tetragonal MnPt₂Au (space group P4/mmm) by r2SCAN+SOC -> orbital moment per Mn atom (M ∥ c) 0.015 μB, orbital moment per Pt atom (M ∥ c) 0.010 μB, μ_orb of Mn (spins ∥ a) 0.018 μB, μ_orb of Pt (spins ∥ a) 0.012 μB